Computed values

PBEsol run on B2 CoHf [Pm-3m] (remark: not the ground state) finished: N(E) within ~0.2 eV of EF = 1.086 states/eV per atom, average vF = 4.064 10⁵ m/s, spin polarization near EF = -11.43 %, highest spin magnetic moment among all atomic sites = 0.298 Bohr magnetons